Simulation summary

diamond cubic Si (space group Fd-3m), substitutional Al impurity paired with O at an interstitial site (Al_Si–O_i), charge 0, spin 1/2, about Cs symmetry, nucleus: Si with 3 Si at 2.31 to 2.34 Å and 1 Al at 2.55 Å, with the most spin | HSE06 (remark: this charge is never the stable one; probably depends on the cell's size; sensitive to the k-mesh; the isotropic part lacks core polarization) | isotropic part of the ²⁹Si hyperfine tensor -44.0 MHz | ²⁹Si dipolar hyperfine coupling T (A∥ = a_iso + 2T) -39.2 MHz